AlMoC (space group P31m, no. 157) by PET-MAD-S 1.6 (machine-learned potential) → shear modulus (Hill average) 101.7 GPa, Young's modulus (Hill average) 261.1 GPa, elastic constant C11 348.6 GPa, elastic constant C12 81.49 GPa, elastic constant C13 150.4 GPa, elastic constant C33 362.9 GPa